1. Ba3Ga4Ge2 in C2/m, -0.75% biaxial strain in the (001) plane: r2SCAN (001) out-of-plane strain 0.353 %